{"compound": "hydroxylated α-Al2O3 (0001) with a bridging OH density of 15.3 nm⁻²", "system": "reaction O-H* + O-Ta(NMe2)4* → (O)2Ta(NMe2)3* + HNMe2 (later ligand exchange; following O-H* + Ta(NMe2)5 → O-Ta(NMe2)4* + HNMe2; the grafted Ta is bonded to one O of the surface), simulation cell of area 1.37 nm²", "method": "r2SCAN+rVV10", "equilibrium length of the product's newly created Ta-O bond [angstrom]": 2.31}